Calculated properties

orthorhombic ZrTi2Ir2In3 in Amm2 was studied in r2SCAN, where its unscreened Drude ħω_p equals 2.13 eV, its unscreened plasma energy (minimum over polarisation directions) equals 1.63 eV, its lowest plasmon energy ħω_pl equals 13.86 eV, its negative of the ratio of the real to the imaginary part of the permittivity at 633 nm equals 0.08, its α_s (opaque sample) equals 40 % and its fraction of daylight transmitted by a 10-nm-thick film equals 19 %.
Within r2SCAN, YMg5Ni2 in Immm is found to have an unscreened Drude ħω_p of 5.06 eV, an unscreened plasma energy (minimum over polarisation directions) of 4.75 eV, a lowest plasmon energy ħω_pl of 11.94 eV, a negative of the ratio of the real to the imaginary part of the permittivity at 633 nm of 0.48, an α_s (opaque sample) of 28 % and a fraction of daylight transmitted by a 10-nm-thick film of 24 %.
Within r2SCAN, tetragonal ScVRu2 in P4/mmm is found to have an unscreened Drude ħω_p of 3.85 eV, an unscreened plasma energy (minimum over polarisation directions) of 3.39 eV, a lowest plasmon energy ħω_pl of 10.86 eV, an α_s (opaque sample) of 40 %, a fraction of daylight transmitted by a 10-nm-thick film of 9 % and a hyperbolic window width of 0.00 eV.
rhombohedral Sc4Pd2Zn in R-3m was studied in r2SCAN, where its unscreened Drude ħω_p equals 3.05 eV, its unscreened plasma energy (minimum over polarisation directions) equals 2.98 eV, its lowest plasmon energy ħω_pl equals 12.38 eV, its negative of the ratio of the real to the imaginary part of the permittivity at 633 nm equals 0.32, its α_s (opaque sample) equals 43 % and its fraction of daylight transmitted by a 10-nm-thick film equals 46 %.